MeCp adsorbed on Si-terminated HfSi(210) (axes b < c < a)
functional: rev-vdW-DF2
remark: this method missed its lab check
formation energy (against CH4(g) and H2(g)): 4.84 eV

RhAl (Pm-3m), Ni migration by the vacancy mechanism, on Rh's site, paired with a vacancy of Rh
functional: PBEsol on r2SCAN geometries
remark: not checked against measurements; an upper bound; activation energies built on it missed their lab check
migration barrier (in all three dimensions): 3.53 eV
top of the highest hop in which the guest moves (above the lowest guest-vacancy pair): 2.91 eV

the reactant complex of the gas-phase protolysis In(CH3)3 + CH3SH → In(CH3S)(CH3)2 + CH4, singlet
functional: PBE0-D3(BJ)//ωB97X-D3(BJ)
remark: not checked against measurements
enthalpy at 298 K relative to the separated reactants: -42.1 kJ/mol

amorphous oxide of Ga and Zn in the atomic ratio 2:1, O atom (bonded to 3 Ga; 3.10 Å from the defect) at an O vacancy (charge +2; the missing O was bonded to 2 Ga and 2 Zn; nearest metals Ga at 2.1 Å, Ga at 2.3 Å, Zn at 2.4 Å, Zn at 2.7 Å and Ga at 3.6 Å)
functional: HSE06 on r2SCAN geometries
remark: such values missed their lab check; a learned potential made the glass; the sign means little, as η is near 1
quadrupole coupling C_Q of ¹⁷O: 4.15 MHz

ligand redistribution Pt(CH2CHCH2)2(g) + SiCl(CH3)3(g) → Pt(CH2CHCH2)Cl(g) + Si(CH2CHCH2)(CH3)3(g)
functional: transition-state theory with Eckart tunneling on ωB97M-V//ωB97X-D3(BJ)
remark: not checked against measurements; part of the path wasn't followed, so the barrier may be higher
log10 of the reaction probability per collision (100 °C, high-pressure limit): -22.2
log10 of the reaction probability per collision (200 °C, high-pressure limit): -18.8
log10 of the reaction probability per collision (300 °C, high-pressure limit): -16.6
log10 of the reaction probability per collision (400 °C, high-pressure limit): -15.0

AlN(0001) with 3/4 ML of F (1 ML = one per top-layer Al atom), surface F atom (bonded to Al; accepting an H bond from Br; 0.1 Å below the adsorbate-free surface's top heavy atom) beside intact adsorbed HBr, coverage 1.00 per nm²
functional: r2SCAN+rVV10
remark: the slab has an unscreened polarization field; at best metastable, as a reacted form is lower; a bond of the surface opens
bond length F-Al: 1.71 Å
hydrogen-bond length from H to its acceptor (accepted from Br): 1.54 Å

3C-silicon carbide (F-43m, cubic), diffusion of the S_Si-V_Si complex, path: the lowest for long-range travel, charge 0
functional: HSE06
remark: not checked against measurements
lowest principal value of the saddle's elastic dipole less the ground state's orientation average (positive if it expands the crystal): -10.8 eV
middle principal value of the saddle's elastic dipole less the ground state's orientation average (positive if it expands the crystal): 0.4 eV
highest principal value of the saddle's elastic dipole less the ground state's orientation average (positive if it expands the crystal): 16.3 eV

Zn_Si defect near the interface between amorphous SiO2 and the amorphous InGaZnO4 beneath it, 2.1 Å into the amorphous SiO2 from interface 2, at a site bonded to 4 O
functional: HSE06
remark: one site in one model
net spin moment (charge state -2): 0.00 μB
length of the Zn atom's shortest bond, to O (charge state -2): 1.856 Å
intrinsic atomic orbital (IAO) charge of the Zn atom (charge state -2): 1.53 e

hydroxylated hexagonal La2O3(0001) (10.0 OH/nm²), surface O atom (bonded to H and 2 La, and to Al of the adsorbate; 0.2 Å above the adsorbate-free surface's top heavy atom) beside the adsorbed product of the step O-H* + AlCl3 → O-AlCl2* + HCl, coverage 0.83 per nm²
functional: PBEsol ΔSCF on r2SCAN+rVV10 geometries
remark: its lab check passed, but had no case like this; one of several forms of this termination; the surface is metastable, as it has a lower form; the substrate's O line converged slowly; the product may have lower forms; a little less sure, as it converged slowly
core-level O 1s binding-energy shift (relative to the substrate's own line): 3.43 eV

Zn2SnO4 (P4122) with Ce on 6.25% of the Zn sites (1.5×10²¹ cm⁻³), periodic array of neutral dopants, site beside 4 O, at the undoped r2SCAN lattice, a competing form, moved to the site beside 6 O, site symmetry 2
functional: r2SCAN
remark: not checked against measurements
energy relative to the preferred form with site symmetry 2: 0.85 eV
mean nearest-neighbor distance of Ce: 2.326 Å
shortest nearest-neighbor distance of Ce: 2.229 Å
longest nearest-neighbor distance of Ce: 2.433 Å
displacement of Ce from the lattice site: 0.23 Å
magnetic moment per dopant: 0.94 μB

monoclinic hafnia (P2_1/c, monoclinic), H in an interstitial position next to Ba substituting for Hf, charge 0, spin 1/2, about C1 symmetry, nucleus: O with 1 O at 2.04 Å and 4 Hf at 2.12 to 2.77 Å, with the most spin
functional: PBEsol on HSE06 geometries
remark: this charge is never the stable one
isotropic ¹⁷O hyperfine coupling a: -61.7 MHz
axial ¹⁷O hyperfine coupling b (A∥ = a + 2b): -75.9 MHz
quadrupole coupling eQVzz/h of ¹⁷O: -6.25 MHz
net spin on the atom (in its Voronoi cell): 0.474 electrons

ruthenium metal (Fm-3m, cubic), Cd on Ru's site at the coherent twin boundary on (111)
functional: RPBE on r2SCAN geometries
remark: not checked against measurements; the reference site may not be converged
segregation energy (on the site nearest the fault plane, negative if bound): 0.381 eV
segregation energy (on the lowest site near the fault, negative if bound): -0.086 eV

amorphous oxide of Ga and Zn in the atomic ratio 1:2, Zn atom (bonded to 4 O; 3.74 Å from the defect) at an O vacancy holding one H (charge +1; as H on metal; the missing O was bonded to 2 Ga and 1 Zn; nearest metals Zn at 1.9 Å, Ga at 2.0 Å, Ga at 2.4 Å, Zn at 3.2 Å and Ga at 3.3 Å)
functional: LAK on r2SCAN geometries
remark: such values missed their lab check; a learned potential made the glass
quadrupole coupling C_Q of ⁶⁷Zn: 32.2 MHz

Ir(211) surface reaction Ir(cyclo[CCH2CH2CHCHCH2CH2CH])* → Ir* + cyclo[CCH2CH2CHCHCH2CH2CH]* in the presence of 3.7 O per nm², 1.09 nm² cell
functional: optB88-vdW//rev-vdW-DF2
remark: the same calculation in rev-vdW-DF2 missed its lab check on clean surfaces' barriers; no saddle, and the path may rise further
energy of the proposed path's top above the adsorbed reactant: 2.67 eV
energy of the proposed path's top above the separately adsorbed products: 1.59 eV

sapphire (aluminum oxide), Mg substituting for Al next to Ga substituting for Al, charge 0, spin 1/2, about C1 symmetry, nucleus: O with 2 Al at 1.84 to 1.95 Å and 1 Mg at 2.02 Å, with the most spin
functional: DD-PBE0 on HSE06 geometries
isotropic ¹⁷O hyperfine coupling a: -49.5 MHz
axial ¹⁷O hyperfine coupling b (A∥ = a + 2b): -119 MHz
quadrupole coupling eQVzz/h of ¹⁷O: -14.1 MHz
net spin on the atom (in its Voronoi cell): 0.762 electrons

adsorbate-free W (110) facet, C atom (in CH3; bonded to 3 H, and to 3 W of the surface) of the adsorbed product of the step AlMe2(OiPr) → AlMe(OiPr)* + Me*, coverage 0.88 per nm²
functional: r2SCAN on r2SCAN+rVV10 geometries
remark: the product may have lower forms
Bader charge of C (ground state): -0.65 e
Bader charge of C (with the core hole, counting its charge): -1.31 e
adsorbate's gain of Bader electrons with the core hole (which overstates the charge transfer): 0.63

amorphous oxide of In and Zn in the atomic ratio 1:1, O atom (bonded to 4 In; 3.22 Å from the defect) at an O vacancy with one H 3.4 Å away (charge -1; as H on metal; the missing O was bonded to 3 In and 1 Zn; the metals nearest to the vacant site are Zn at 1.6 Å, In at 1.9 Å, In at 1.9 Å, In at 2.8 Å and In at 3.4 Å)
functional: HSE06 on r2SCAN geometries
remark: such values missed their lab check; a learned potential made the glass; it may ionize in a larger cell; metals trap two of the electrons, and in HSE06 such forms are almost never as stable as charge +1
quadrupole coupling C_Q of ¹⁷O: 1.01 MHz

amorphous InGaZn4O7 capped with amorphous Al2O3, Zn atom (bonded to 3 O at 1.89 to 1.96 Å; 2.5 Å from the defect's centre; 3.1 Å into the amorphous InGaZn4O7 from the interface) at an O vacancy (charge +2; 2.2 Å into the amorphous InGaZn4O7 from the interface) in a stack
functional: r2SCAN ΔSCF on HSE06 geometries
remark: atoms' shifts narrowly missed their lab check; one small model of the interface
core-level Zn 2p binding-energy shift (relative to the same atom without the defect): 1.36 eV

monoclinic zirconium dioxide (P2_1/c, monoclinic), vacancy on the O sublattice next to Ga substituting for Zr, charge +2, spin 1/2, on the O site with 3 Zr at a mean 2.09 Å, about C1 symmetry, nucleus: Zr with 7 O at 2.04 to 2.28 Å, 4.7 Å from the atom with the most spin
functional: DD-PBE0 on HSE06 geometries
remark: the isotropic part lacks core polarization
axial ⁹¹Zr hyperfine coupling b (A∥ = a + 2b): -1.41 MHz

bixbyite scandia, diffusion of the Ga_Sc-V_Sc complex, path: the lowest for long-range travel, charge -3
functional: HSE06
remark: not checked against measurements
migration barrier: 2.32 eV

InGaZnO4 (P2/m), interstitial O next to interstitial O, with its cations ordered, net spin 1 μB at charge +1 and 0 μB at charge 0
functional: DD-r2SCAN
remark: one charge is never the lowest (negative U); the pair isn't bound at some charges; one vibration describes it poorly; such values missed their lab check
Huang Rhys factor (charge +1, from the geometry of charge 0): 49
effective phonon energy (charge +1, along the +1/0 configuration coordinate): 21 meV
Huang Rhys factor (charge 0, from the geometry of charge +1): 52
effective phonon energy (charge 0, along the +1/0 configuration coordinate): 34 meV
emission width at 0 K (electron capture at charge +1): 0.43 eV

amorphous oxide of In and Zn in the atomic ratio 2:1, Zn atom (bonded to 4 O; 3.11 Å from the defect) at an O vacancy (charge 0; the missing O was bonded to 3 In; nearest metals In at 1.6 Å, In at 2.0 Å, In at 2.4 Å, Zn at 3.1 Å and In at 3.5 Å)
functional: HSE06 on r2SCAN geometries
remark: such values missed their lab check; a learned potential made the glass; the sign means little, as η is near 1
quadrupole coupling C_Q of ⁶⁷Zn: 17.4 MHz

adsorbate-free Cu (100) facet, surface Cu atom (bonded to 8 Cu, and to C and Mo of the adsorbate; 0.1 Å above the adsorbate-free surface's top heavy atom; one of 4 alike) beside reacted Mo(CO)6 (split into C5MoO5 (on Cu) and CO (on Cu)), coverage 0.99 per nm²
functional: r2SCAN ΔSCF on r2SCAN+rVV10 geometries
remark: its lab check passed, but had no case like this; other products may be lower
core-level Cu 2p3/2 binding energy (from the Fermi level, calibrated to one measured line): 932.79 eV
core-level Cu 2p3/2 binding-energy shift (relative to the substrate's own line): -0.01 eV
initial-state part of the Cu 2p3/2 shift (relative to the substrate's own line): -0.12 eV
final-state (screening) part of the Cu 2p3/2 shift (relative to the substrate's own line): 0.11 eV

interstitial C near the nitrided SiO2/4H-SiC(11-20) interface, 2.3 Å into the 4H-SiC from interface 2, bonded to 1 C + 1 N + 1 Si at charge +2, bonded to 4 Si at charge -1, Fermi level at the VBM of 4H-SiC, against graphite
functional: r2SCAN
remark: one site in one model; the defect moves or rebonds away from this site; not checked against measurements
formation energy (charge +1): 3.50 eV
formation energy (charge 0): 4.30 eV

heavily doped SiGe (F-43m) with 1.56% substitution of Ge by V ([V] = 3.7×10²⁰ cm⁻³), ordered alloy, periodic array of neutral dopants, at the undoped r2SCAN lattice, no spin-orbit coupling
functional: TASK on r2SCAN geometries
remark: the same calculation in HSE06 missed its lab check
computed change in the band gap (undoped host with as many holes in jellium): 0.009 eV
optical effective mass (undoped host with as many holes in jellium): 0.273 m_e
unscreened plasma energy (undoped host with as many holes in jellium): 1.36 eV

gaseous NbEtCl4, name: tetrachloro(ethyl)niobium
functional: binary-encounter-Bethe (BEB) theory on G0W0 levels//ωB97X-D3(BJ)
remark: not checked against measurements
electron-impact ionization rate coefficient (Maxwellian electrons, kT = 2 eV): 4.6e-16 m³/s
electron-impact ionization rate coefficient (Maxwellian electrons, kT = 3 eV): 4.4e-15 m³/s
electron-impact ionization rate coefficient (Maxwellian electrons, kT = 5 eV): 3.2e-14 m³/s
electron-impact ionization rate coefficient (Maxwellian electrons, kT = 10 eV): 1.7e-13 m³/s

AlF2* on Rh(100)
functional: r2SCAN+rVV10//rev-vdW-DF2
remark: the same calculation in rev-vdW-DF2 missed its lab check
formation energy (against Al(s), HF(g) and H2(g)): -4.49 eV

rocksalt magnesia, Ti substituting for Mg next to Al substituting for Mg, charge 0, spin 3/2, about C2v symmetry, nucleus: O with 5 Mg at 2.00 to 2.10 Å and 1 Ti at 2.23 Å, 2.23 Å from the atom with the most spin, mean of 2 alike, the higher in isotropic coupling's size of 2 such
functional: HSE06
principal ¹⁷O hyperfine value (smallest in size): -1.02 MHz
principal ¹⁷O hyperfine value (middle in size): -4.72 MHz
principal ¹⁷O hyperfine value (largest in size): -4.85 MHz
core-polarization part of the isotropic ¹⁷O hyperfine coupling: 0.99 MHz

the reaction CH3CH(CH3)NC(CH3)NC(CH3)CH3* → CH3CH(CH2)NC(CH3)NC(CH3)CH3* + H* on Al-terminated NiAl(100)
functional: RPBE//rev-vdW-DF2
activation barrier from the adsorbed reactant: 1.39 eV
energy of the transition state relative to the gas-phase reactant: -0.38 eV

F-43m GaSb containing 5.5×10²⁰ cm⁻³ of C_Sb defects (3.12% of Sb sites), periodic array of neutral dopants, at the undoped r2SCAN+rVV10 lattice, no spin-orbit coupling
functional: LAK on r2SCAN geometries
remark: not checked against measurements; the conduction band edge is ill-defined
shift on doping of the lowest level into which the conduction band edge splits: -0.424 eV
spectral weight of the lowest level into which the conduction band edge splits: 51 %
shift on doping of the second-lowest level into which the conduction band edge splits: 0.131 eV
spectral weight of the second-lowest level into which the conduction band edge splits: 41 %

amorphous In-Zn oxide (In:Zn = 1:5), Zn atom (bonded to 5 O; 3.55 Å from the defect) at interstitial H (charge -1; as a hydroxyl; nearest metals Zn at 2.4 Å, Zn at 2.4 Å, In at 2.6 Å, Zn at 2.7 Å and In at 2.9 Å)
functional: r2SCAN
remark: such values missed their lab check; a learned potential made the glass; it may ionize in a larger cell; metals trap two of the electrons, and in HSE06 such forms are almost never as stable as charge +1
quadrupole coupling C_Q of ⁶⁷Zn: -16.1 MHz
field-gradient asymmetry η: 0.37

cluster of 5 aluminum atoms on an octahedrally coordinated (1T) SnS2 monolayer, lowest form found, unreacted with the surface
functional: r2SCAN+rVV10
remark: this method missed its lab check; the intact adatom is only metastable; a larger cell may hold a lower, longer shape; rests on an intact structure that is metastable against reacting with the surface
binding energy per atom against isolated adatoms (positive if bound): 0.38 eV
energy to detach one atom as an isolated adatom: -0.57 eV